{"formula": "CuLaBaTe2S", "sg": "Cmcm", "xc": "r2SCAN+rVV10", "remark": "has imaginary modes; without LO-TO splitting", "maximum zone-center phonon frequency (no LO-TO splitting) [cm-1]": 286}
{"formula": "FeSr2SbO6", "sg": "I4/m", "xc": "r2SCAN+U", "remark": "has imaginary modes; without LO-TO splitting", "maximum zone-center phonon frequency (no LO-TO splitting) [cm-1]": 764}
{"formula": "ThPr2S5", "sg": "Pnma", "xc": "DFT (r2SCAN)", "remark": "without LO-TO splitting", "maximum zone-center phonon frequency (no LO-TO splitting) [cm-1]": 335}
{"formula": "GaSbO4", "sg": "I41md", "xc": "DFT (r2SCAN)", "remark": "without LO-TO splitting", "maximum zone-center phonon frequency (no LO-TO splitting) [cm-1]": 800}
{"formula": "Nb2FeNiSn2", "sg": "I-42d", "xc": "DFT (r2SCAN)", "remark": "without LO-TO splitting", "maximum zone-center phonon frequency (no LO-TO splitting) [cm-1]": 289}
{"formula": "CsPr(SO4)2", "sg": "Pnna", "xc": "DFT (r2SCAN)", "remark": "without LO-TO splitting", "maximum zone-center phonon frequency (no LO-TO splitting) [cm-1]": 1198}
{"formula": "ZnBaS2", "sg": "Pnma", "xc": "r2SCAN+rVV10", "remark": "without LO-TO splitting", "maximum zone-center phonon frequency (no LO-TO splitting) [cm-1]": 385}
{"formula": "ZnNd2BaO5", "sg": "I4/mcm", "xc": "DFT (r2SCAN)", "remark": "without LO-TO splitting", "maximum zone-center phonon frequency (no LO-TO splitting) [cm-1]": 649}